When a Zn atom (bonded to 4 O; 2.70 Å from the defect) at an O vacancy holding two H (charge +2; as one H on metal and a hydroxyl; the missing O was bonded to 1 Ga and 3 Zn; nearest metals Zn at 1.9 Å, Zn at 2.0 Å, Zn at 2.3 Å, Ga at 3.1 Å and Zn at 3.4 Å) in amorphous indium gallium zinc oxide with an atomic ratio of In:Ga:Zn = 2:1:3 is calculated with HSE06 on r2SCAN geometries (remark: such values missed their lab check; a learned potential made the glass), the ⁶⁷Zn NMR quadrupolar coupling parameter C_Q is -22.4 MHz.

We ran ωB97M-V/C-PCM//B3LYP-D4 on neutral W–O bond hydrolysis in WO<sub>2</sub>(OH)–OWO<sub>2</sub>OH (WO<sub>3</sub> cluster model) in water (6 further explicit waters, in pure water, hydrolysis) (remark: this method missed its lab check; the change with temperature is unreliable; the metal has fewer neighbors than in many solids, so may react far more easily than its film; the metal may hold too few waters; ωB97M-V's barriers on metals are below measured ones; forms with a further bridge, which can be much lower, were left out) and found that its log10 of the Eyring rate constant per bond (s⁻¹) in pure water at 80 °C is 3.0 and its log10 of the Eyring rate constant per bond (s⁻¹) in pure water at 160 °C is 4.7.